First-principles data

germanium-silicon-tellurium-selenium glass (44 at.% Ge, 14 at.% Si, 24 at.% Te and 18 at.% Se) by DFT-r2SCAN (remark: a learned potential made the glass) -> ε(0) 19.7
(Zr0.84Ti0.16)O2 glass by DFT-r2SCAN (remark: a learned potential made the glass) -> ε(0) 24.7
germanium-tellurium-selenium glass (32 at.% Ge, 38 at.% Te and 30 at.% Se) by DFT-r2SCAN (remark: a learned potential made the glass) -> ε(0) 14.7
Al13.7Si9.9Zr9.1B8.7O32.2N26.3 glass by DFT-r2SCAN (remark: a learned potential made the glass) -> ε(0) 11.6
La-doped Ta2O5 glass (21 cation % La) by DFT-r2SCAN (remark: a learned potential made the glass) -> ε(0) 19.2
Al-Si-Ca-O glass (cation ratio Al:Si:Ca = 58:28:14) by DFT-r2SCAN (remark: a learned potential made the glass) -> ε(0) 7.51
amorphous Al54Hf41Ta5 oxide by DFT-r2SCAN (remark: a learned potential made the glass) -> ε(0) 13.7
amorphous Nb47Al40Ti13 oxide by DFT-r2SCAN (remark: a learned potential made the glass) -> ε(0) 17.4
Zn-Ga-O glass (cation ratio Zn:Ga = 66:34) by DFT-r2SCAN (remark: a learned potential made the glass) -> ε(0) 11.8
silicon-carbon-oxygen-hydrogen glass (58 at.% Si, 19 at.% C, 7 at.% O and 16 at.% H, ρ = 2.457 g/cm³) by DFT-r2SCAN (remark: a learned potential made the glass) -> ε(0) 12.5
Ti-Al-Zr-Si-O glass (cation ratio Ti:Al:Zr:Si = 59:18:18:5) by DFT-r2SCAN (remark: a learned potential made the glass) -> ε(0) 22.0
silicon-arsenic-tellurium glass (33 at.% Si, 9 at.% As and 58 at.% Te) by DFT-r2SCAN (remark: a learned potential made the glass) -> ε(0) 11.6